DFT results

GGA-PBEsol run on Ag1 Ba1 Bi1 Sr1 in F-43m (remark: without LO-TO splitting) finished: highest-frequency Γ mode without LO–TO splitting = 100 1/cm
r²SCAN run on Al6AsP2Sb3 in C2/m (remark: without LO-TO splitting) finished: highest-frequency Γ mode without LO–TO splitting = 312 1/cm
HSE run on ordered Sn0.5Ge0.5O2 in Pmmm (remark: without LO-TO splitting) finished: highest-frequency Γ mode without LO–TO splitting = 874 1/cm
r²SCAN run on Al6 Ga3 Hf2 Zr1 in Fmmm, +1.6% biaxial strain in the (001) plane (remark: without LO-TO splitting) finished: highest-frequency Γ mode without LO–TO splitting = 317 1/cm